DFT (PBEsol) gives the titanium selenide Ti3Se5 [C2/c] a computed E_gap of 0.0 eV.

hybrid DFT (HSE06) predicts that Sc3O [P63/mcm] has a computed E_gap of 0.0 eV.

MVS gives TiMnFePt intermetallic [Pmmm] (remark: doubtful) a computed E_gap of 0.0 eV.

DFT (r2SCAN) predicts that Ni7PtSn8 [P-3m1] (-0.75% uniaxial strain along [1-100]) has a computed E_gap of 0.0 eV.